Compound, Symmetry, experiment, Method, Result
TaNaCs₂O₄, "P2₁/m, no. 11", -, DFT-HSE06, theoretical bandgap energy 5.66 eV
KGeTe, Cmcm, -, DFT-PBEsol, theoretical bandgap energy 0.00 eV
cassiterite (SnO₂), -, "density = 6.993 g/cm³ (cassiterite), cohesive energy = 1381.1 kJ/mol (enthalpy of atomisation at 298.15 K)", DFT-r2SCAN, calculated density 6.90 g/cm^3; formation energy ΔEcp relative to the most competing phases -471 meV atom⁻¹; cohesive energy of the solid 4.85 eV/atom
LBO (LiB₃O₅), -, "thermal conductivity = 3.5 W/(m K) (single crystal, direction-dependent)", Boltzmann equation in r²SCAN, "relative coherence contribution to the lattice thermal conductivity at 300 K (BTE, r2SCAN) 10 %; average lattice thermal conductivity at 300 K (r2SCAN) 5.72 W/mK; ratio of κL in the most conductive direction to that in the least conductive at 300 K (Boltzmann transport, r²SCAN) 1.44; r2SCAN BTE phonon thermal conductivity κph in the direction of poorest heat conduction at 300 K 4.91 W/mK; average relative linewidth ⟨Γ/ω⟩ at 300 K from the r2SCAN phonon Boltzmann equation 1.6 %"
ReGe₂, "I4/mmm, no. 139", -, DFT-r2SCAN, calculated density 12.37 g/cm^3; formation energy ΔEcp relative to the most competing phases 285 meV atom⁻¹; cohesive energy of the solid 4.82 eV/atom; DOS(EF) 0.48 per eV per atom
K3Na2F5, I4/mmm, -, DFT-r2SCAN, electronic dielectric constant 1.90; min. optical phonon freq. -23 1/cm; highest Γ-point phonon frequency including LO–TO splitting 390 1/cm
Sc₃BC₂, "P4/mmm, no. 123", -, DFT-r2SCAN, atomic volume 13.7 Å³/atom
Cu₄BaRaAs₄, "P4mm, no. 99", -, DFT-r2SCAN, atomic volume 20.4 Å³/atom